compound & system & theory & ZPE correction to the activation energy from the adsorbed state [eV] & zero-point vibrational energy (ZPVE) correction to the pre-reaction adsorption energy [eV] \\
\hline
β-Si3N4(0001) with 6.0 NH2 and 6.0 NH per nm² & etch step (*N)2(*NH)Si(OCH3) + HF(g) → (*N)2(*NH)SiF + CH3OH(g) (HF replacing OCH3), 1.50 nm² cell & r2SCAN+rVV10 & 0.02 & 0.03 \\